formula & symmetry & case & theory & remark & result \\
\hline
AlAgYCa & F$\bar{4}$3m & point defect $\mathrm{Al_{Ag}}$ (q = 0), calculated in a cell of 32 atoms & r²SCAN & - & density of states within about 0.4 eV of the Fermi level 0.485 states/eV per atom \\
PtSTe & Pm & - & optB88-vdW & - & density of states within about 0.4 eV of the Fermi level 0.347 states/eV per atom \\
Ni$_{2}$PdCoSi$_{4}$ & Pm & - & revTPSS & - & density of states within about 0.4 eV of the Fermi level 0.286 states/eV per atom \\
In$_{8}$RhLa$_{2}$ & P4/mmm & point defect $\mathrm{Ag_{In}}$ (site 2 of 3), x_Ag = 12.5% & r²SCAN & doubtful: the average over energy may be far from the value at the Fermi level itself, and can even change the other way & density of states within about 0.4 eV of the Fermi level 0.415 states/eV per atom \\
Cd$_{4}$Pt$_{2}$Sr & P4$_{2}$/mnm & point defect $\mathrm{Pd_{Pt}}$, 1 in every 8 substituted & HSE06 & - & density of states within about 0.4 eV of the Fermi level 0.314 states/eV per atom \\
ordered MoGe$_{0.5}$Si$_{1.5}$ & P4mm & point defect $\mathrm{Al_{Ge}}$, 1 in every 4 substituted & TPSS & - & density of states within about 0.4 eV of the Fermi level 0.224 states/eV per atom \\
Ti$_{2}$Ge & P4/nmm & point defect $\mathrm{Mn_{Ti}}$ (5-fold site), 1 in every 16 substituted & HISS & doubtful: the cell isn't fully relaxed & density of states within about 0.4 eV of the Fermi level 0.260 states/eV per atom; spin polarisation near the Fermi level -11.79 %; net spin moment of the cell 6.933 μB; largest spin moment on one atom 4.362 μB \\
ordered Sr$_{0.375}$Ca$_{0.625}$ & Cmmm & point defect $\mathrm{Hf_{Ca}}$ (site 2 of 3), 1 in every 20 substituted & optB88-vdW & - & density of states within about 0.4 eV of the Fermi level 1.376 states/eV per atom \\